## Cl abstraction from SiCl3N(C(CH3)(NCH3))(CH3)* by the Si-terminated NiSi2(111) surface to give SiCl2N(C(CH3)(NCH3))(CH3)* and Cl*
r2SCAN+rVV10//rev-vdW-DF2 results
remark: not checked against measurements; a lower, chelated state may have been missed
ΔE of reaction with adsorbates at infinite separation: -1.30 eV

## the reaction CH3NCH2* → CH3NCH* + H* on Al-terminated θ-CuAl2(001)
r2SCAN+rVV10//rev-vdW-DF2 results
remark: not checked against measurements
ΔE of reaction with adsorbates at infinite separation: 0.93 eV

## otherwise H-terminated Si(001)-(2×1), reaction I* + H* → HI(g) (recombinative desorption) at the two atoms of one dimer (Ge-I and Ge-H), A = 2.36 nm² per surface cell
HSE06-D3(BJ)//r2SCAN+rVV10 with a ωB97M-V cluster correction results
remark: not checked against measurements
reaction energy ΔEr to the isolated products: 2.61 eV

## non-crystalline HfO2 with 6.7 surface OH groups per square nanometer, reaction O-H* + Ru(cymene)(chd) → O-Ru(cymene)(chd·H)* (Ru(cymene)(chd) = (1,3-cyclohexadiene)(p-cymene)ruthenium), A = 1.19 nm² per cell
ωB97M-V//r2SCAN+rVV10 results
remark: not checked against measurements; one patch of a glass that a learned potential made
reaction energy before product desorption, relative to the separated reactants: -1.10 eV

## elementary step SiHF3* → SiHF2* + F* at the Co/Si-terminated (100) surface of CoSi
r2SCAN+rVV10//rev-vdW-DF2 results
remark: not checked against measurements; the slab's lower magnetic state isn't used
ΔE of reaction with adsorbates at infinite separation: 0.21 eV

## clean Ru(0001), reaction SiMe3* → SiMe2* + Me* (further dissociation; following SiMe3(NMe2) → SiMe3* + NMe2*; the grafted Si is bonded to three Ru of the surface), A = 1.01 nm² per surface cell
rev-vdW-DF2//r2SCAN+rVV10 results
remark: not checked against measurements
energy of the products relative to the reactants: -0.20 eV
ΔEr to the product at the lowest-energy site found: -0.26 eV

## reaction CHNH* → CH* + NH* on Mo/Si-terminated tetragonal MoSi2(110)
RPBE//rev-vdW-DF2 results
remark: not checked against measurements
ΔE of reaction with adsorbates at infinite separation: -0.96 eV

## the reaction WO2I2* → WO2I* + I* on W(110)
rev-vdW-DF2 results
remark: this method puts whole depositions too far uphill
ΔE of reaction with adsorbates at infinite separation: -0.01 eV

## the reaction cyclo[C(CHCH3)CHCHCHCH]* → cyclo[C(CHCH2)CHCHCHCH]* + H* on Rh(211)
rev-vdW-DF2 results
remark: not checked against measurements
ΔE of reaction with adsorbates at infinite separation: -0.35 eV

## IrO(CH2CHCHCH2)(a) → Ir(CH2CHCHCH2)(a) + O(a) on the Ir(211) facet
r2SCAN+rVV10//rev-vdW-DF2 results
remark: this method puts whole depositions too far uphill
ΔE of reaction with adsorbates at infinite separation: -0.71 eV

## elementary step cyclo[C(CH2CH3)(SiH2)CHCHCHCH]* → C5H4Et* + SiH2* on δ-Ni2Si(100) (Ni termination, cell axes b < a < c)
RPBE//rev-vdW-DF2 results
remark: not checked against measurements
ΔE of reaction with adsorbates at infinite separation: -0.10 eV

## HfAl2O5 in non-crystalline form, reaction Hf-O + H2O → Hf-OH + H-O of one molecule with one Hf-O bond, at one 3.89 Å bond picked for a low transition state and for a low product, with the attacked Hf bonded to 6 O, and the leaving O to 1 Al and 2 Hf at angles of 64°, 67° and 134° to the bond
r2SCAN+rVV10 results
remark: this method missed its lab check on reaction energies; a learned potential made the glass; other bonds change too; the search is unsure in glasses with a metal; the molecule falls apart with next to no barrier; the attacked bond doesn't fully break; counted from a lower form of the glass
energy of the product minus that of the free molecule plus the empty glass: -1.50 eV